Calculated properties

r2SCAN predicts that Hf on Zr's site in rock-salt ZrN [Fm-3m] (remark: not checked against measurements) has an isotropic elastic dipole (positive for lattice expansion) of -1.5 eV. PBEsol on r²SCAN geometries predicts that the recoil ejection of F from the surface of MgO(100), initially bare, with O swapped for 2 F at 0.7 nm⁻² (PKA: F with 5 F–Mg bonds to the surface, depth from topmost atom: 1.86 Å, direction: outward normal, cell: 1.41 nm², temperature: 0 K) (remark: not checked against measurements) has an E_removal (neutral F to infinite separation, unrelaxed) of 7.53 eV. rev-vdW-DF2 gives an ordered monolayer of the carboxylic acid C13H23F3O2 (R-COOH → RCOO* + ½ H2, R = 12,12,12-trifluorododecyl) on bare TiN(100) surface (remark: not checked against measurements; a small difference, which magnifies errors) an incremental reaction energy per added molecule (3.20 → 3.74 nm⁻², negative if exothermic) of -3.4 eV and an incremental reaction energy per added molecule (3.74 → 4.48 nm⁻², negative if exothermic) of -3.6 eV. r2SCAN gives an O atom (bonded to 4 In; 3.40 Å from the defect) at an O vacancy with one H 2.8 Å away (charge -1; as H on metal; the missing O was bonded to 4 In; the metals nearest to the vacant site are In at 1.8 Å, In at 2.1 Å, In at 2.1 Å, In at 2.6 Å and In at 3.7 Å) in a-In₂O₃ (remark: such values missed their lab check; a learned potential made the glass; it may ionize in a larger cell; metals trap two of the electrons, and in HSE06 such forms are almost never as stable as charge +1; the sign means little, as η is near 1) a ¹⁷O C_Q of -1.92 MHz and a quadrupolar asymmetry parameter η_Q of 0.94. DD-r²SCAN gives the Feᵢ defect in α-aluminum(III) oxide (total magnetic moment 1 μB for q = +3 and 0 μB for q = +2) (remark: a lower electronic state was found; the spin is unsure; such values missed their lab check) a PL band width W(0 K) for electron capture by the +3 state of 0.78 eV and a PL band width W(0 K) for hole capture by the +2 state of 0.76 eV. r2SCAN predicts that substitutional W_Ti at the coincidence-site interface of C54-structure TiSi₂(001) with the (0001) surface of Ru (solute coverage of one atom per 0.79 nm², 1 surface cells matched to 3, twisted by 29.9°, Ru under 2% and 1.4% strain, shortest axis taken as a and longest as c) (remark: not checked against measurements; an idealized interface, with no sites tried inside the Ru; the conductor would break within itself first) has a free-surface segregation energy from a substitutional site in bulk TiSi₂ (negative if bound), solute on the TiSi₂ fracture surface of 0.12 eV. r²SCAN ΔSCF on r²SCAN+rVV10 geometries predicts that an N atom (bonded to 2 C and Ta; N-C 1.45 to 1.46 Å, N-Ta 1.98 Å) of intact adsorbed Ta(NMe2)5 on bare CoSi2(111), ending in a Si-Co-Si trilayer (coverage 0.91 per nm²) (remark: not checked against measurements; at best metastable, as a reacted form is lower) has an initial-state part of the N 1s shift (relative to N bonded to 2 C and Ta in gaseous Ta(NMe2)5, a mean over 5 such atoms, after adding the adsorbate-free surface's work function) of 2.71 eV. LAK with a full core hole on r²SCAN geometries predicts that an O atom (neighbours Ga at 1.88 Å (which has 4 O), Zn at 1.95 Å (4 O), In at 2.13 Å (6 O), Zn at 2.16 Å (4 O)) in amorphous InGaZnO₄ with a low mass density of 5.24 g cm⁻³ (non-defective cell, melt-quench realization 7, spectrum broadened by 1 eV, photon energies calibrated using the experimental ZnO peak) (remark: such values missed their lab check; a learned potential made the glass) has a rising-edge energy at 0.25 Mb in the O K-edge absorption spectrum of 532.11 eV, a center of gravity of the O K-edge absorption from 528 to 548 eV of 538.62 eV, an O K-edge XAS peak position (1st of 2 peaks) of 538.3 eV and an O K-edge absorption peak energy (2nd of 2 peaks) of 546.6 eV. harmonic transition-state theory on optB88-vdW//rev-vdW-DF2 gives SiHF₃(ads) → SiF₃(ads) + H(ads) on the Pt(111) surface (remark: the same calculation in rev-vdW-DF2 missed its lab check on barriers; the path may rise further; it probably has a faster way to split; only an estimate, as no saddle converged) a log10(k_f/s⁻¹) at 200 °C of 7.6, a log10(k_f/s⁻¹) at 300 °C of 8.3, a log10(k_f/s⁻¹) at 400 °C of 8.8, a log10 of the backward rate constant in site⁻¹ s⁻¹ at 300 °C and unit coverages of -3.1 and a log10 of the reactive sticking probability at 300 °C of -4.4. r²SCAN on r²SCAN+rVV10 geometries predicts that the reaction Si-O + HCl → Si-Cl + H-O of one molecule with one Si-O bond in B- and P-doped silica glass with B:P:Si = 3:2:14 (simulated as Si₂₈B₆P₄O₇₅) (attack at the Si of one SiO4 unit, 1.61 Å bond taken as typical, leaving O shared by 2 Si with a bridging angle of 147°) (remark: not checked against measurements; the glass is a bond-switching model) has a ΔE(free molecule + empty glass → pre-reaction complex) of -0.14 eV. RPBE on rescaled r²SCAN geometries gives a freestanding 1.14 nm (001) film of TaP (tantalum monophosphide) [No. 109] (8-atomic-layer asymmetric slab, ordered F adsorption on the Ta-terminated top side at 9 × 10¹⁴ atoms/cm², 300 K, conduction along the high-conductance in-plane <100> axis) (remark: not checked against measurements; for the clean film: functionals differ widely on its moments) a ballistic conductance relative to the clean film along the same crystal direction of 0.973. RPBE//rev-vdW-DF2 gives the CH₃CH₂OH* → CH₃CHOH* + H* step on ruthenium(0001) carrying 3.1 preadsorbed N,N'-dimethylacetamidinate (Me-amd) ligands per nm² (1.59 nm² cell, Me-amd: N,N'-dimethylacetamidinate) (remark: not checked against measurements) a reaction energy for separately adsorbed reactants and products of 1.11 eV. r²SCAN+rVV10 with HSE06 band edges gives Li on Mo's site in 2H-MoTe2 [P63/mmc] (in the growth that favours it most, with chemical potentials relative to the elements of -1.77 eV for Li and -0.92 eV for Mo) (remark: the defect may not keep this charge in a larger cell; an unsure finite-size correction; not checked against measurements) an E_form at the VBM (q = -4) of 7.25 eV. r²SCAN+rVV10 predicts that the reaction Si-O + CH3OH → Si-OCH3 + H-O of one molecule with one Si-O bond in porous organosilicate glass (SiCOH) with two methyl groups to three Si (modelled as Si27C18O45H54) (at one 1.61 Å bond picked for a low transition state, with the attacked Si bonded to 4 O, and the leaving O to 2 Si at an angle of 148° to the bond, in the product) (remark: the glass is a bond-switching model) has an atoms-in-molecules (AIM) charge on the Si undergoing attack of 3.26 e, a q_Bader(leaving O) of -1.48 e, an AIM charge on the oxygen atom from the reactant molecule of -1.39 e and a Bader effective charge of the H atom that undergoes transfer of 0.66 e. rev-vdW-DF2 predicts that the band of the O-H stretch of OH bonded to Si (mixed with the O-H stretch of weakly hydrogen-bonded OH bonded to Si; the lower in wavenumber of 2 such; one mode per cell) at the reacting site before the step La-O-H* + HfCl4 → La-O-HfCl3* + HCl (earlier: LaCp3 binds at O-H and loses Cp as CpH, then H2O replaces the grafted group's Cp with OH, releasing CpH (twice)) on α-cristobalite SiO2(101) with 4.9 single silanols per nm² (1.6 nm² cell) (remark: other bonds also changed, which the equation doesn't show) has an average length of the stretching bonds of 0.976 Å. binary-encounter-Bethe (BEB) theory on G0W0 levels//ωB97X-D3(BJ) predicts that gaseous C2N2 (name: cyanogen) (remark: this method missed its lab check) has a peak electron-impact TICS of 5.92 Å².